Relaxed structures from a DFT study of N on O's site at the perfect basal screw dislocation in ZnO (P63mc)

They can include metastable forms and reference structures, such as a clean host or a free molecule. Learned potentials proposed many of the starting structures, and made any amorphous part.

The defect in the perfect supercell (NO287Zn288, charge -1), relaxed in r2SCAN:
576
Lattice="16.8108 -15.6338 0 16.8108 15.6338 0 0 0 12.941" pbc="T T T"
O 18.646 -13.631 -0.001
Zn 14.934 -13.034 -0.001
O 14.928 -11.052 -0.001
O 20.545 -11.081 -0.001
Zn 18.681 -10.462 -0.001
Zn 13.063 -10.431 -0.001
O 13.061 -8.451 -0.001
O 18.676 -8.469 -0.001
O 24.292 -8.453 -0.001
Zn 20.545 -7.85 -0.001
Zn 9.326 -7.823 -0.001
Zn 14.932 -7.83 -0.001
O 14.932 -5.85 -0.001
O 20.545 -5.865 -0.001
O 9.328 -5.848 -0.001
O 26.158 -5.85 -0.001
Zn 7.455 -5.211 -0.001
Zn 13.063 -5.221 -0.001
Zn 18.677 -5.238 -0.001
Zn 24.286 -5.234 -0.001
O 18.677 -3.257 -0.001
O 24.285 -3.254 -0.001
O 7.459 -3.239 -0.001
O 13.069 -3.243 -0.001
O 29.891 -3.241 -0.001
Zn 9.318 -2.605 -0.001
Zn 14.937 -2.624 -0.001
Zn 20.546 -2.633 -0.001
Zn 26.154 -2.623 -0.001
Zn 3.735 -2.537 -0.001
O 20.545 -0.653 -0.001
N 3.735 -0.624 0
O 14.942 -0.645 -0.001
O 26.146 -0.644 -0.001
O 31.734 -0.631 -0.001
Zn 1.927 -0.021 -0.001
Zn 18.678 -0.026 -0.001
Zn 24.279 -0.022 -0.001
Zn 29.875 -0.006 -0.001
O 29.872 1.973 -0.001
Zn 3.734 2.536 -0.001
Zn 9.342 2.593 -0.001
O 9.352 4.576 -0.001
O 14.95 4.566 -0.001
O 20.547 4.555 -0.001
O 26.144 4.567 -0.001
Zn 7.479 5.197 -0.001
Zn 13.084 5.202 -0.001
Zn 18.679 5.185 -0.001
Zn 24.275 5.191 -0.001
O 13.085 7.179 -0.001
O 18.676 7.158 -0.001
O 24.276 7.164 -0.001
Zn 9.348 7.804 -0.001
Zn 14.955 7.809 -0.001
Zn 20.547 7.781 -0.001
O 20.547 9.745 -0.001
O 14.953 9.784 -0.001
Zn 13.089 10.416 -0.001
Zn 18.688 10.398 -0.001
O 18.669 12.348 -0.001
Zn 14.955 13.025 -0.001
O 15.856 -13.653 1.62
Zn 17.735 -13.042 1.619
O 12.129 -11.057 1.617
O 17.732 -11.052 1.623
Zn 21.48 -10.461 1.612
Zn 15.868 -10.435 1.617
O 10.261 -8.454 1.616
O 15.866 -8.452 1.617
O 21.483 -8.469 1.617
Zn 12.127 -7.824 1.617
Zn 17.74 -7.842 1.613
Zn 23.349 -7.842 1.617
O 6.539 -5.866 1.616
O 17.738 -5.859 1.616
O 23.351 -5.858 1.617
O 12.129 -5.846 1.617
Zn 10.258 -5.215 1.616
Zn 15.871 -5.231 1.616
Zn 21.481 -5.238 1.616
Zn 27.094 -5.224 1.617
O 4.671 -3.286 1.625
O 15.873 -3.251 1.617
O 21.481 -3.257 1.616
O 10.265 -3.238 1.615
O 27.089 -3.245 1.617
Zn 6.507 -2.596 1.614
Zn 12.13 -2.614 1.616
Zn 17.742 -2.63 1.616
Zn 23.35 -2.63 1.617
Zn 28.96 -2.615 1.617
O 17.744 -0.651 1.616
O 23.346 -0.651 1.617
O 0.896 -0.626 1.625
O 6.563 -0.626 1.642
O 12.14 -0.636 1.616
O 28.943 -0.637 1.619
Zn 4.64 -0.02 1.564
Zn 10.266 -0.008 1.614
Zn 15.876 -0.02 1.616
Zn 21.479 -0.026 1.617
Zn 27.078 -0.014 1.617
Zn 32.676 -0.001 1.616
O 4.686 2.003 1.641
O 10.283 1.973 1.617
O 15.88 1.958 1.616
O 21.478 1.952 1.617
O 27.075 1.964 1.617
Zn 6.543 2.592 1.619
Zn 12.148 2.595 1.616
Zn 17.747 2.582 1.617
Zn 23.346 2.582 1.617
Zn 28.943 2.597 1.617
O 6.55 4.582 1.618
O 12.152 4.575 1.617
O 17.747 4.558 1.618
O 23.346 4.558 1.617
Zn 10.283 5.201 1.616
Zn 15.882 5.196 1.617
Zn 21.478 5.185 1.618
Zn 27.072 5.202 1.617
O 10.285 7.181 1.617
O 15.881 7.171 1.617
O 21.479 7.157 1.621
Zn 12.153 7.809 1.617
Zn 17.751 7.798 1.619
Zn 23.343 7.798 1.616
O 12.151 9.787 1.617
O 17.749 9.768 1.622
Zn 15.893 10.421 1.615
Zn 21.474 10.398 1.612
O 15.882 12.393 1.617
Zn 17.764 13.038 1.597
O 18.673 -13.66 3.237
Zn 14.932 -13.034 3.238
O 14.929 -11.053 3.237
O 20.542 -11.051 3.241
Zn 13.063 -10.43 3.235
Zn 18.675 -10.439 3.235
O 13.063 -8.451 3.234
O 18.674 -8.454 3.236
O 24.292 -8.452 3.236
Zn 9.327 -7.823 3.234
Zn 14.933 -7.83 3.234
Zn 20.547 -7.843 3.231
O 20.545 -5.86 3.234
O 9.33 -5.847 3.234
O 14.933 -5.85 3.234
O 26.158 -5.849 3.234
Zn 7.457 -5.212 3.229
Zn 13.064 -5.221 3.233
Zn 18.676 -5.237 3.233
Zn 24.287 -5.232 3.233
O 18.677 -3.256 3.234
O 24.286 -3.252 3.234
O 7.465 -3.24 3.232
O 13.069 -3.243 3.233
O 29.892 -3.24 3.235
Zn 3.746 -2.595 3.212
Zn 9.325 -2.608 3.232
Zn 14.937 -2.623 3.233
Zn 20.546 -2.632 3.234
Zn 26.154 -2.622 3.235
O 20.545 -0.653 3.234
O 9.353 -0.631 3.241
O 14.943 -0.644 3.233
O 26.146 -0.644 3.236
O 31.739 -0.631 3.24
Zn 1.882 -0.015 3.211
Zn 7.478 0.001 3.241
Zn 13.075 -0.012 3.232
Zn 18.677 -0.025 3.234
Zn 24.279 -0.021 3.235
Zn 29.879 -0.007 3.236
O 7.489 1.983 3.243
O 13.082 1.967 3.234
O 18.679 1.953 3.235
O 24.277 1.957 3.235
O 29.872 1.973 3.236
Zn 3.734 2.593 3.236
Zn 9.35 2.6 3.235
Zn 14.949 2.591 3.234
Zn 20.546 2.581 3.235
Zn 26.144 2.591 3.235
O 9.352 4.581 3.236
O 14.951 4.569 3.236
O 20.546 4.557 3.236
O 26.143 4.569 3.235
Zn 7.479 5.2 3.234
Zn 13.085 5.203 3.234
Zn 18.68 5.19 3.235
Zn 24.275 5.195 3.235
O 13.086 7.181 3.235
O 18.679 7.163 3.237
O 24.276 7.17 3.237
Zn 9.348 7.805 3.234
Zn 14.955 7.811 3.234
Zn 20.546 7.798 3.236
O 14.953 9.787 3.234
O 20.544 9.767 3.239
Zn 13.088 10.417 3.234
Zn 18.686 10.425 3.229
O 18.682 12.396 3.229
Zn 14.955 13.027 3.23
O 3.747 -0.625 3.265
Zn 17.741 -13.042 4.85
Zn 6.53 -2.605 4.848
O 0.937 -0.625 4.849
Zn 32.694 -0.007 4.848
Zn 21.474 10.423 4.847
Zn 17.757 13.033 4.844
O 15.867 -13.659 4.853
O 12.129 -11.058 4.853
O 17.735 -11.057 4.854
Zn 15.87 -10.435 4.852
Zn 21.483 -10.435 4.852
O 10.262 -8.454 4.852
O 15.868 -8.453 4.852
O 21.484 -8.452 4.853
Zn 12.129 -7.824 4.852
Zn 17.739 -7.834 4.852
Zn 23.352 -7.833 4.852
O 17.738 -5.853 4.852
O 23.352 -5.852 4.852
O 6.533 -5.85 4.851
O 12.13 -5.846 4.852
Zn 10.26 -5.216 4.851
Zn 15.869 -5.228 4.852
Zn 21.481 -5.236 4.851
Zn 27.094 -5.223 4.852
O 21.481 -3.255 4.852
O 4.666 -3.239 4.851
O 10.268 -3.239 4.851
O 15.873 -3.249 4.851
O 27.09 -3.244 4.852
Zn 12.133 -2.615 4.852
Zn 17.742 -2.629 4.851
Zn 23.35 -2.629 4.852
Zn 28.96 -2.614 4.852
O 17.744 -0.65 4.851
O 6.55 -0.628 4.861
O 12.15 -0.637 4.853
O 23.345 -0.65 4.852
O 28.946 -0.636 4.855
Zn 4.679 0.002 4.855
Zn 10.282 -0.004 4.853
Zn 15.877 -0.018 4.851
Zn 21.478 -0.025 4.852
Zn 27.08 -0.013 4.853
O 4.676 1.985 4.86
O 10.287 1.975 4.854
O 15.881 1.96 4.851
O 21.478 1.953 4.852
O 27.075 1.965 4.853
Zn 6.541 2.602 4.852
Zn 12.152 2.598 4.852
Zn 17.748 2.586 4.852
Zn 23.344 2.586 4.852
Zn 28.942 2.597 4.854
O 6.544 4.585 4.854
O 12.153 4.577 4.853
O 17.748 4.562 4.854
O 23.344 4.562 4.853
Zn 10.285 5.205 4.852
Zn 15.884 5.202 4.852
Zn 21.477 5.194 4.853
Zn 27.073 5.203 4.852
O 10.286 7.184 4.853
O 15.885 7.178 4.852
O 21.478 7.168 4.855
Zn 12.154 7.81 4.852
Zn 17.753 7.813 4.851
Zn 23.341 7.81 4.851
O 12.152 9.788 4.852
O 17.753 9.787 4.851
Zn 15.889 10.422 4.85
O 15.884 12.398 4.851
O 18.675 -13.657 6.47
Zn 14.937 -13.037 6.47
O 14.931 -11.056 6.47
O 20.544 -11.049 6.47
Zn 13.065 -10.431 6.469
Zn 18.675 -10.437 6.47
O 13.064 -8.452 6.469
O 18.674 -8.454 6.47
O 24.292 -8.45 6.47
Zn 9.328 -7.822 6.469
Zn 14.933 -7.829 6.469
Zn 20.544 -7.836 6.47
O 20.544 -5.854 6.47
O 9.33 -5.846 6.469
O 14.933 -5.85 6.47
O 26.158 -5.847 6.47
Zn 7.459 -5.213 6.47
Zn 13.065 -5.221 6.47
Zn 18.675 -5.233 6.47
Zn 24.288 -5.229 6.47
O 18.677 -3.253 6.47
O 7.467 -3.238 6.469
O 13.07 -3.243 6.47
O 24.286 -3.25 6.47
O 29.894 -3.239 6.47
Zn 3.739 -2.602 6.47
Zn 9.331 -2.609 6.47
Zn 14.938 -2.622 6.47
Zn 20.546 -2.631 6.47
Zn 26.155 -2.621 6.47
O 20.545 -0.652 6.469
O 3.741 -0.626 6.47
O 9.351 -0.632 6.469
O 14.947 -0.644 6.469
O 26.145 -0.643 6.469
O 31.754 -0.629 6.47
Zn 1.874 -0.007 6.47
Zn 7.482 0.001 6.469
Zn 13.081 -0.01 6.47
Zn 18.677 -0.024 6.469
Zn 24.278 -0.021 6.469
Zn 29.889 -0.009 6.47
O 7.483 1.981 6.47
O 13.085 1.968 6.469
O 18.679 1.953 6.469
O 24.276 1.957 6.469
O 29.877 1.971 6.469
Zn 3.732 2.601 6.47
Zn 9.348 2.601 6.469
Zn 14.952 2.594 6.469
Zn 20.546 2.584 6.469
Zn 26.142 2.593 6.469
O 9.351 4.582 6.47
O 14.952 4.571 6.47
O 20.545 4.56 6.469
O 26.141 4.571 6.469
Zn 7.48 5.203 6.47
Zn 13.087 5.205 6.47
Zn 18.68 5.199 6.469
Zn 24.273 5.2 6.469
O 13.087 7.183 6.47
O 18.681 7.174 6.47
O 24.274 7.176 6.469
Zn 9.349 7.807 6.47
Zn 14.956 7.813 6.47
Zn 20.548 7.812 6.47
O 14.954 9.789 6.47
O 20.549 9.785 6.47
Zn 13.088 10.418 6.47
Zn 18.684 10.425 6.47
O 18.679 12.399 6.47
Zn 14.955 13.027 6.47
O 15.868 -13.659 8.086
Zn 17.741 -13.041 8.089
O 12.129 -11.058 8.086
O 17.735 -11.057 8.085
Zn 15.87 -10.434 8.087
Zn 21.483 -10.435 8.088
O 10.262 -8.454 8.086
O 15.868 -8.453 8.087
O 21.484 -8.452 8.087
Zn 12.129 -7.824 8.087
Zn 17.739 -7.834 8.088
Zn 23.352 -7.833 8.088
O 17.738 -5.853 8.087
O 23.352 -5.852 8.087
O 6.533 -5.85 8.088
O 12.13 -5.847 8.087
Zn 10.26 -5.216 8.088
Zn 15.87 -5.228 8.088
Zn 21.481 -5.236 8.089
Zn 27.094 -5.223 8.088
O 21.481 -3.255 8.088
O 4.666 -3.239 8.089
O 10.268 -3.239 8.088
O 15.873 -3.249 8.088
O 27.09 -3.244 8.087
Zn 6.53 -2.606 8.091
Zn 12.133 -2.615 8.088
Zn 17.742 -2.629 8.088
Zn 23.35 -2.629 8.088
Zn 28.96 -2.614 8.088
O 17.744 -0.65 8.088
O 23.345 -0.65 8.087
O 0.937 -0.625 8.09
O 6.55 -0.629 8.078
O 12.15 -0.637 8.086
O 28.946 -0.636 8.084
Zn 4.679 0.003 8.085
Zn 10.281 -0.004 8.086
Zn 15.877 -0.018 8.088
Zn 21.478 -0.025 8.087
Zn 27.081 -0.013 8.086
Zn 32.694 -0.007 8.091
O 4.676 1.985 8.079
O 10.287 1.975 8.085
O 15.881 1.96 8.087
O 21.478 1.953 8.086
O 27.075 1.965 8.085
Zn 6.541 2.602 8.087
Zn 12.152 2.598 8.086
Zn 17.748 2.586 8.086
Zn 23.344 2.586 8.086
Zn 28.942 2.597 8.085
O 6.544 4.585 8.086
O 12.153 4.577 8.086
O 17.748 4.562 8.085
O 23.344 4.562 8.086
Zn 10.285 5.205 8.087
Zn 15.884 5.202 8.087
Zn 21.477 5.194 8.086
Zn 27.073 5.203 8.086
O 10.286 7.184 8.087
O 15.885 7.178 8.087
O 21.478 7.168 8.084
Zn 12.154 7.811 8.088
Zn 17.753 7.813 8.089
Zn 23.341 7.81 8.088
O 12.152 9.788 8.087
O 17.753 9.787 8.088
Zn 15.889 10.422 8.089
Zn 21.474 10.423 8.093
O 15.883 12.398 8.088
Zn 17.757 13.033 8.096
O 18.673 -13.659 9.702
Zn 14.932 -13.034 9.701
O 14.929 -11.053 9.702
O 20.542 -11.051 9.699
Zn 13.063 -10.43 9.704
Zn 18.675 -10.438 9.704
O 13.063 -8.451 9.705
O 18.674 -8.454 9.704
O 24.292 -8.451 9.704
Zn 9.327 -7.823 9.705
Zn 14.933 -7.83 9.705
Zn 20.547 -7.843 9.709
O 20.545 -5.859 9.706
O 9.33 -5.847 9.705
O 14.933 -5.85 9.705
O 26.158 -5.849 9.705
Zn 7.457 -5.212 9.71
Zn 13.064 -5.221 9.706
Zn 18.676 -5.237 9.707
Zn 24.287 -5.232 9.707
O 18.677 -3.256 9.706
O 24.286 -3.252 9.705
O 7.465 -3.24 9.707
O 13.069 -3.243 9.706
O 29.892 -3.24 9.705
Zn 3.746 -2.595 9.728
Zn 9.325 -2.608 9.707
Zn 14.937 -2.623 9.706
Zn 20.546 -2.632 9.706
Zn 26.154 -2.622 9.705
O 20.545 -0.653 9.705
O 3.747 -0.626 9.675
O 9.353 -0.631 9.698
O 14.943 -0.644 9.705
O 26.146 -0.644 9.703
O 31.74 -0.63 9.699
Zn 1.883 -0.014 9.729
Zn 7.478 0.001 9.698
Zn 13.075 -0.012 9.707
Zn 18.678 -0.025 9.705
Zn 24.279 -0.021 9.704
Zn 29.88 -0.007 9.703
O 7.488 1.983 9.696
O 13.082 1.967 9.705
O 18.679 1.953 9.704
O 24.277 1.957 9.703
O 29.872 1.972 9.703
Zn 3.734 2.593 9.703
Zn 9.35 2.6 9.703
Zn 14.949 2.591 9.704
Zn 20.546 2.581 9.703
Zn 26.144 2.591 9.704
O 9.352 4.582 9.703
O 14.951 4.569 9.703
O 20.546 4.557 9.702
O 26.143 4.569 9.704
Zn 7.479 5.2 9.705
Zn 13.085 5.203 9.705
Zn 18.68 5.19 9.704
Zn 24.275 5.195 9.703
O 13.086 7.181 9.705
O 18.679 7.163 9.702
O 24.276 7.17 9.702
Zn 9.348 7.805 9.706
Zn 14.955 7.811 9.706
Zn 20.546 7.799 9.704
O 14.953 9.787 9.705
O 20.544 9.767 9.701
Zn 13.088 10.417 9.706
Zn 18.686 10.425 9.711
O 18.682 12.396 9.71
Zn 14.955 13.027 9.709
O 15.856 -13.653 11.319
Zn 17.735 -13.042 11.32
O 12.129 -11.057 11.322
O 17.732 -11.052 11.317
Zn 21.48 -10.461 11.328
Zn 15.868 -10.435 11.322
O 10.261 -8.455 11.322
O 15.866 -8.452 11.322
O 21.483 -8.469 11.323
Zn 12.127 -7.824 11.322
Zn 17.74 -7.842 11.326
Zn 23.349 -7.842 11.323
O 6.539 -5.866 11.323
O 17.738 -5.859 11.324
O 23.351 -5.858 11.323
O 12.129 -5.846 11.322
Zn 10.258 -5.215 11.323
Zn 15.871 -5.231 11.323
Zn 21.481 -5.239 11.324
Zn 27.094 -5.224 11.323
O 4.671 -3.286 11.315
O 15.873 -3.251 11.323
O 21.481 -3.257 11.323
O 10.265 -3.238 11.324
O 27.089 -3.245 11.322
Zn 6.507 -2.597 11.325
Zn 12.13 -2.614 11.323
Zn 17.742 -2.63 11.323
Zn 23.35 -2.63 11.323
Zn 28.96 -2.615 11.323
O 17.744 -0.651 11.322
O 23.346 -0.651 11.322
O 0.897 -0.626 11.315
O 6.563 -0.627 11.296
O 12.14 -0.636 11.322
O 28.943 -0.637 11.32
Zn 10.266 -0.008 11.324
Zn 15.876 -0.02 11.323
Zn 21.479 -0.026 11.322
Zn 27.078 -0.014 11.322
Zn 32.676 -0.001 11.324
O 4.686 2.003 11.299
O 10.283 1.973 11.321
O 15.88 1.958 11.322
O 21.478 1.952 11.321
O 27.075 1.964 11.321
Zn 6.544 2.593 11.32
Zn 12.148 2.595 11.322
Zn 17.747 2.582 11.321
Zn 23.346 2.582 11.321
Zn 28.943 2.597 11.321
O 6.55 4.582 11.321
O 12.152 4.575 11.322
O 17.747 4.558 11.321
O 23.346 4.558 11.321
Zn 10.283 5.201 11.323
Zn 15.882 5.196 11.322
Zn 21.478 5.185 11.32
Zn 27.072 5.202 11.322
O 10.285 7.182 11.323
O 15.881 7.171 11.322
O 21.479 7.158 11.319
Zn 12.153 7.809 11.323
Zn 17.751 7.798 11.321
Zn 23.343 7.798 11.323
O 12.151 9.787 11.323
O 17.749 9.768 11.317
Zn 15.893 10.421 11.324
Zn 21.474 10.398 11.328
O 15.882 12.394 11.323
Zn 17.764 13.039 11.343
Zn 4.64 -0.02 11.376
O 9.336 -0.629 12.94
Zn 7.442 -0.014 12.94
Zn 13.073 -0.013 12.94
O 7.481 1.974 12.94
O 13.082 1.966 12.94
O 18.679 1.952 12.94
O 24.278 1.956 12.939
Zn 14.948 2.589 12.94
Zn 20.546 2.579 12.94
Zn 26.144 2.59 12.94
